Simulation summary

## (11-20) GaIn<sub>3</sub>ScN<sub>5</sub> surface (space group R3m), d<sub>slab</sub> = 6.9 Å
HISS results
electron affinity (EA): 3.48 eV

## Ga4NPAs2 (space group I-42m), (100) surface, 10.6 Å film
AM05 results
electron affinity (EA): 4.22 eV

## (010) TaBa<sub>2</sub>RbO<sub>5</sub> surface (space group Immm), d<sub>slab</sub> = 12.9 Å
PBEsol results
electron affinity (EA): 2.69 eV

## CaCl<sub>2</sub>, (101)-oriented film, with a thickness of about 14 Å
HISS results
electron affinity (EA): 1.67 eV

## ThNiSi (space group I41md), (110) surface, 4.3 Å film
r2SCAN+rVV10 results
electron affinity (EA): 3.23 eV

## ReMoS<sub>4</sub> (space group Pm), atomically thin sheet, number of layers: 1
rVV10 results
electron affinity (EA): 4.54 eV

## Te<sub>2</sub>As<sub>2</sub>Se (space group R-3m), atomically thin sheet, 3L
rVV10 results
electron affinity (EA): 4.57 eV

## As<sub>2</sub>Se<sub>3</sub>, S substitutional on Se (SSe) (3-fold site) in a sheet, 1/27 substitution
r2SCAN results
electron affinity (EA): 4.57 eV

## (110) VNiO<sub>4</sub> surface (space group C2/c), d<sub>slab</sub> = 4.5 Å
r2SCAN results
electron affinity (EA): 6.83 eV

## (010) Zn<sub>2</sub>SrK<sub>2</sub>S<sub>4</sub> surface (space group C2/m), d<sub>slab</sub> = 6.0 Å
PBEsol results
electron affinity (EA): 1.05 eV

## SnHf<sub>2</sub>S<sub>5</sub>Se, atomically thin sheet
HSE06 results
electron affinity (EA): 5.27 eV

## Pt<sub>3</sub>TeS<sub>5</sub> (space group Cm), atomically thin sheet, number of layers: 1
OFR2 results
remark: doubtful
electron affinity (EA): 4.09 eV